r2SCAN+rVV10 run on Mn2VS4 [C2/m] (remark: the magnetic order is undecided) finished: net moment = 0.46 μB/atom
r2SCAN+rVV10 run on BeTiSe3 [Cmcm] finished: net moment = 0.00 μB/atom
r²SCAN run on BaZnPtTe3 [P4/nmm] finished: net moment = 0.00 μB/atom
r2SCANh run on SrLa2Re4O12 [Pm] finished: net moment = 0.00 μB/atom